Computed values

SbSeBr (space group Pnma, #62) by DFT (LDA) (remark: doubtful: it includes the strain energy of another functional's geometry) => ΔE_f -0.57 eV/atom
Cs6ZnSnSe6 (space group Cm, #8) by DFT-PBEsol => ΔE_f -1.03 eV/atom
Nb2CN (space group Imma, #74) by DFT-PBE (remark: doubtful: it includes the strain energy of another functional's geometry) => ΔE_f -0.85 eV/atom
cubic SrSnO3 by PBEsol+D3(BJ) => ΔE_f -2.45 eV/atom
Ca3Zr2S4Te3 (space group I4mm) by DFT-PBE => ΔE_f -1.28 eV/atom
TaSi3C4 (space group P3m1, #156) by PET-MAD-S 1.6 (machine-learned potential) => ΔE_f -0.22 eV/atom
TaGaAs (space group C2) by DFT-PBEsol => ΔE_f -0.31 eV/atom
KLa2TaO6 (space group P4mm, #99) by RPBE => ΔE_f -2.78 eV/atom